DFT results

With HSE06, we obtain for substitutional Cr on the Mg site in MgZn3Se4 (space group P-43m, cubic) (ordered phase of the alloy) (remark: less sure for a partly filled d or f shell; the host's gap may be too narrow; this method missed its lab check) a (0/+) defect level above the top of the valence band of 0.61 eV, a (0/+) defect level below the bottom of the conduction band of 2.03 eV, a (-/0) defect level above the top of the valence band of 2.34 eV and a (-/0) defect level below the bottom of the conduction band of 0.30 eV. Calculations on the surface reaction HCOOH(ads) → COOH(ads) + H(ads) on Ru(10-15) precovered with 1.8 ethylcyclopentadienyl groups per nm² (surface cell area 1.69 nm²) with rev-vdW-DF2 (remark: this method missed its lab check on clean surfaces' barriers; any barrier to entering the layer is left out; the saddle is mainly another motion than the bond's breaking) yield a saddle-point energy with respect to the gaseous reactant of -1.17 eV. Calculations on the band of the Si-H stretch of SiH bonded to three Si (one mode per cell) at the reacting site after the step SiH2Cl2(g) → SiHCl2* + H* (at an adatom and the nearest rest atom (bare Si and bare Si)) on adsorbate-free Si(111)-2×2 surface with adatoms (cell area 1.5 nm²) with PBEsol (remark: not checked against measurements; the product may have lower forms; rough, from few k-points) yield an absolute IR intensity A per cell (E ∥ surface, both directions summed) of 0.4 km/mol. Calculations on the etch step (*O)3SiCl + HCl(g) + H2O(g) → (*O)2SiCl2 + *OH + H2O(g) (HCl breaking the Si-O back bond, with H2O as the proton's relay) on α-cristobalite SiO2(101) with 4.9 single silanols per nm² (1.63 nm² cell) with RPBE//r²SCAN+rVV10 (remark: r2SCAN+rVV10 missed its lab check on barriers; a higher saddle may lie on the way; a lower path may exist; a proton is already shared or passed in the adsorbed state) yield an activation energy from the adsorbed state of 2.40 eV. With optB86b-vdW, we obtain for a single H-MoTe2 sheet lying on a polar single sheet of CuBiP2S6 (√3×√3 on 1×1 cells, rotated by 30°, the polar layer strained to fit, the polar layer's dipole away from H-MoTe2, which lies on its side without the Cu) (remark: not checked against measurements) an electrostatic potential difference (top vacuum minus bottom vacuum) of -0.231 V. With r2SCAN, we obtain for a Zn atom (bonded to 4 O; 3.74 Å from the defect) at an O vacancy (charge +2; the missing O was bonded to 2 Ga and 1 Zn; nearest metals Ga at 2.7 Å, Ga at 3.2 Å, Ga at 3.3 Å, Zn at 3.4 Å and Ga at 3.5 Å) in amorphous gallium-zinc oxide (1:1 Ga:Zn) (remark: not checked against measurements; a learned potential made the glass; includes a lasting rearrangement of the glass; without the cell's charged background, about 0.2 eV higher per unit of positive charge; with the core hole its sign may differ) an initial-state contribution to the Zn 1s binding energy shift from the average over Zn atoms in the defect-free film of -0.34 eV and a defect-induced initial-state shift in the Zn 1s binding energy of the same atom of -0.15 eV. With LAK on r²SCAN+rVV10 geometries, we obtain for γ-InSe (R3m) doped with Sn on 6.25% of the In sites (1.1×10²¹ cm⁻³) (bulk layered material, dopants in the neutral charge state, periodically repeated, on the site beside 3 Se and 1 In above the midplane of its layer (along z), pristine-host r2SCAN+rVV10 cell, 3m point symmetry, without SOC) (remark: not checked against measurements; another form is close in energy, and other methods may prefer it; its carriers are neither clearly free nor bound; the conduction band edge is ill-defined) a shift upon doping of the lowest component of the split minority-spin CBM of -0.352 eV, a spectral weight of the lowest minority-spin CBM-derived level of 49 %, a doping-induced shift of the second-lowest level of the split conduction band edge (minority spin) of 0.159 eV and a host CBM character of the second-lowest CBM-derived minority-spin level of 49 %. Calculations on diffusion of the Co vacancy along the coincidence interface of Si-terminated CoSi2(111) with N-terminated wurtzite AlN(000-1) (matched at 9:13 surface cells, rotated by 13.9°, AlN strained by 0.7% and 0.7%) with RPBE (remark: the same calculation in r2SCAN missed its lab check; an idealized interface) yield a migration energy barrier in the [1-21] direction of 1.99 eV and a lowest-direction migration energy relative to bulk of -0.33 eV. With r²SCAN on r²SCAN+rVV10 geometries, we obtain for an F atom (bonded to C; F-C 1.30 Å; one of 4 alike) of intact adsorbed hexafluorobutadiene on amorphous Al2O3 with 7.2 F atoms/nm² (θ = 0.90 nm⁻²) (remark: one small patch, and a learned potential made the glass; the surface is metastable, as it has a lower form) a F Bader charge (ground state) of -0.65 e, a F Bader charge (core-hole state, incl. hole charge) of 0.07 e, a Bader electrons gained by the adsorbate upon core-hole creation (overestimates the charge transfer) of 0.05 and a range (max − min) of F 1s shifts over like atoms in the initial-state approximation of 0.40 eV. Calculations on aqueous-phase Si–N bond cleavage by H2O in the silicon nitride model cluster SiF3-NHSiH3 (1 additional explicit water molecule(s), neat water, associative pathway) with ωB97M-V/SMD//B3LYP-D4 (remark: this method missed its lab check; ωB97M-V's Si-N barriers are far below those from measured etch rates) yield a gas-phase electronic component of the free-energy barrier at 25 °C of 54.0 kJ/mol, an implicit-solvent correction to the activation free energy at 25 °C of -56.9 kJ/mol, a vibrational zero-point term in the activation Gibbs energy at T = 25 °C of 14.7 kJ/mol, a thermal enthalpy component of the free energy barrier at 25 °C of -8.1 kJ/mol and a −TΔ‡S (25 °C) of 53.2 kJ/mol. With r2SCAN, we obtain for an O atom (bonded to 3 Ga; 2.94 Å from the defect) at an O vacancy holding one H (charge +1; as H on metal; the missing O was bonded to 3 Ga; nearest metals Ga at 1.7 Å, Ga at 1.9 Å, Ga at 2.4 Å, Ga at 3.6 Å and Ga at 3.8 Å) in amorphous mixed oxide of indium, gallium and zinc in the atomic proportions 1:4:1 (remark: such values missed their lab check; a learned potential made the glass) a nuclear quadrupole coupling constant C_Q of ¹⁷O of 4.12 MHz and a η (EFG) of 0.79. With r²SCAN+rVV10, we obtain for an isolated Ti adatom on Cu(110) under 1.5% biaxial tensile strain (remark: not checked against measurements; the adatom is metastable, as it's lower once it enters or rearranges the surface; a lower route may have been missed) an exchange diffusion barrier with a surface atom of 0.315 eV. Calculations on zirconium disilicide (space group Cmcm, orthorhombic) (C49 phase (c < a < b setting), (100)[001] shear, remaining stress components relaxed to zero) with PBEsol (remark: past the first instability in r2SCAN) yield a shear force per unit deformed area at 14% shear strain of 15.8 GPa, a shear force per unit deformed area at 17.5% shear strain of 17.9 GPa, a shear force per unit deformed area at 21% shear strain of 19.1 GPa, a shear force per unit deformed area at 24.5% shear strain of 19.5 GPa and a shear force per unit deformed area at 28% shear strain of 19.0 GPa. Calculations on RuCp2 adsorbed on fluorinated MgO(111), with 13.1 bridging F per nm² (molecular adsorption, coverage 1.09 nm⁻²) with r²SCAN+rVV10 yield a Bader charge on the adsorbate (net, positive for electron loss) of 0.03 e and a vacuum level shift upon adsorption of -0.07 eV. Calculations on the gas-phase proton-transfer ligand exchange between WO2Cl2 and HN(CH3)2 forming WO2(N(CH3)2)Cl + HCl with ωB97M-V//ωB97X-D3(BJ) (remark: this method missed its lab check on activation energies) yield an enthalpy of activation at 298 K (singlet pathway, from separated reactants) of 36.9 kJ/mol. Calculations on inward diffusion of B at the Si/Ti-terminated C54-TiSi2(131) surface (lattice constants a < b < c, 1.4 B per nm², inward diffusion, most stable site on the surface to most stable site up to 2.15 Å deep) with RPBE + harmonic transition-state theory on rescaled rev-vdW-DF2 geometries and vibrations (remark: not checked against measurements; a lower minimum on the outer side makes the barrier from there higher; the saddle leads to a state with a displaced host atom) yield a rate constant at 200 °C expressed as log₁₀(k/s⁻¹) of 8.6, a rate constant at 300 °C expressed as log₁₀(k/s⁻¹) of 9.4 and a rate constant at 400 °C expressed as log₁₀(k/s⁻¹) of 9.9. With r²SCAN+rVV10, we obtain for a single Sb adatom on Ag(111) (unreacted with the surface) (remark: this method missed its lab check) a −E_ads, relative to the free atom (positive for stable adsorption) of 2.69 eV. Calculations on O on As's site next to Si on Ga's site in zinc-blende GaAs (space group F-43m) (charge -1, spin 1/2, about Cs symmetry, nucleus: Si with 1 O at 1.60 Å and 3 As at 2.37 to 2.50 Å, part of the defect, 3.8 Å from the atom with the most spin) with PBEsol on HSE06 geometries (remark: this charge is never the stable one; not a gapped ground state in this method) yield a local spin population from Voronoi analysis of 0.003 electrons. With harmonic transition-state theory on optB88-vdW//rev-vdW-DF2, we obtain for the reaction SiH(CH3)3* → Si(CH3)3* + H* on Ir(111) precovered with 7.8 Cl per nm² (1.03 nm² cell) (remark: the same calculation in rev-vdW-DF2 missed its lab check on clean surfaces' barriers; the search may have missed a lower arrangement of the layer; any barrier to entering the layer is left out; may be too fast, as any rise to the separated fragments isn't counted) a log10 of the reactive sticking coefficient at 300 °C, neglecting site blocking by the layer of -5.4. Calculations on F_O in amorphous In-Ga-Zn-O (In:Ga:Zn = 1:3:2) with HISS (remark: a learned potential made the glass; not checked against measurements) yield a standard deviation over sites of the Fermi level, counted upwards from the conduction band minimum, at which the ion takes two electrons and parts into a neutral O vacancy and a distant ion (charge +1) of 0.21 eV. Calculations on Mg on the Hf sublattice at the 180° domain boundary on (100) in polar orthorhombic Hf0.5Zr0.5O2 (Pca2_1, No. 29) (tetragonal-reversed, polar-in-register wall, cations layered in alternating planes along c, charge -2, position (0, 0, 0) of the non-polar parent unit cell, one defect every 51 Å² of wall) with r²SCAN+rVV10 (remark: not checked against measurements; uncorrected for its images' field, which can attract the wall) yield an absolute value of the defect energy difference between the two domains of 0.008 eV. Calculations on MoO2Br2(ads) → MoOBr2(ads) + O(ads) on Mo3Si(110) (Si termination, Cl precoverage 7.4 nm⁻²) (surface cell area 1.35 nm²) with optB88-vdW//rev-vdW-DF2 (remark: the same calculation in rev-vdW-DF2 missed its lab check on clean surfaces' barriers; the layer rearranges into a higher form than its reference, and a lower one may exist; the saddle has no imaginary mode on a rigid slab) yield a forward activation barrier from the adsorbed reactant of 0.86 eV. With HISS, we obtain for Cl on O's site in amorphous InGaZnO4 of low density (4.75 g/cm³) (at an O site originally bonded to Ga at 1.80 Å, Zn at 1.91 Å, Zn at 2.10 Å) (remark: a learned potential made the glass; not checked against measurements; one site in one model) a Fermi level, counted upwards from the conduction band minimum, at which the ion takes two electrons and parts into a neutral O vacancy and a distant ion (charge +1) of -0.11 eV. With r²SCAN+rVV10, we obtain for the 8-formula-unit PbTiO3 perovskite supercell with 1 Zr substituted for Ti (P4mm phase, no external stress) (remark: not checked against measurements; functionals give different forms of the perovskite cell) a largest O displacement magnitude u_max from ideal positions of 0.16 angstrom.